Computed values

According to LAK on r2SCAN geometries, an O atom (bonded to 2 In, 1 Ga and 1 Zn; 3.38 Å from the defect) at interstitial H (charge +1; as a hydroxyl; nearest metals In at 2.6 Å, In at 2.6 Å, In at 3.0 Å, Ga at 3.0 Å and Zn at 3.3 Å) in amorphous InGaZnO$_4$ with a low mass density of 4.75 g cm⁻³ (remark: such values missed their lab check; a learned potential made the glass) has a quadrupole coupling C_Q of ¹⁷O of 3.13 MHz. According to LAK on r2SCAN geometries, an O atom (bonded to 1 In and 2 Ga; 3.60 Å from the defect) at interstitial H (charge +1; as a hydroxyl; nearest metals Ga at 2.5 Å, In at 2.6 Å, In at 2.6 Å, Zn at 2.8 Å and In at 2.9 Å) in amorphous In-Ga-Zn-O (In:Ga:Zn = 2:1:1) (remark: such values missed their lab check; a learned potential made the glass) has a quadrupole coupling C_Q of ¹⁷O of 4.75 MHz.